Computed values

When HfCl4 adsorbed on a full inhibitor layer of butyl(dimethylamino)dimethylsilane (bound by SiMe2(nBu)(NMe2) + H* → SiC6H15* + C2H7N; 2.1 per nm²) on non-crystalline SiO2 with 4.1 surface OH groups per square nanometer (1.45 nm² cell) is calculated with r2SCAN+rVV10 (remark: not checked against measurements; one patch of a glass that a learned potential made; the slab has a lower form), the energy of molecular adsorption, with negative values meaning bound is -0.80 eV.